| formula | case | theory | remark | ¹¹⁵In quadrupolar coupling constant C_Q [MHz] | quadrupolar asymmetry parameter ηQ |
|---|---|---|---|---|---|
| InGaZnO4 (amorphous, quench rate = 3 K/ps) | In atom (neighbours O at 2.09, 2.13, 2.15, 2.24, 2.25 and 2.26 Å; nearest metal Ga at 2.89 Å; 2.22 Å from the defect) at an O vacancy (charge +2; the missing O was bonded to 3 In; nearest metals In at 2.2 Å, In at 2.3 Å, In at 2.4 Å, Zn at 2.8 Å and Ga at 3.4 Å) | DFT-r2SCAN | such values missed their lab check, which had only other elements; a learned potential made the glass; includes a lasting rearrangement of the glass; the sign means little, as η is near 1 | -195 | 0.91 |